Calculations on calcium hafnium nitride (CaHf3N4) in Pm-3m, #221 with r²SCAN yield a density of 10.93 g/cm³, an energy above competing phases of 95 meV/atom, a cohesive energy of 6.82 eV/atom and a states at Fermi level of 0.18 per eV per atom.
Calculations on barium telluride (BaTe3) in P-42_1m, #113 with r²SCAN yield a volume of 36.2 Å³/atom.
Calculations on (PH2F2)(BF4) in P1, #1 with HSE yield a calculated band gap of 8.68 eV.
Calculations on AlGeO3 in P2_1/c, #14 with HSE yield a calculated least direct gap of 6.18 eV, a density of 4.67 g/cm³ and an energy above competing phases of 11 meV/atom.